When MoCo2Zn2 [Cmmm] is calculated with r2SCAN meta-GGA, the mean Mo Bader volume is 13.8 Å3, the mean Co Bader volume is 12.2 Å3 and the mean Zn Bader volume is 14.2 Å3. When Hf2GeSb3 [P-4m2] is calculated with r2SCAN meta-GGA, the mean Hf Bader volume is 15.2 Å3, the mean Ge Bader volume is 20.5 Å3 and the mean Sb Bader volume is 27.6 Å3. We ran r²SCAN+U on KFeF4 [Cmcm] and found that its mean K Bader volume is 19.4 Å3, its mean Fe Bader volume is 7.2 Å3 and its mean F Bader volume is 15.4 Å3. We ran r2SCAN meta-GGA on YTiSi [P4/nmm] and found that its mean Y Bader volume is 17.3 Å3, its mean Ti Bader volume is 13.8 Å3 and its mean Si Bader volume is 31.0 Å3.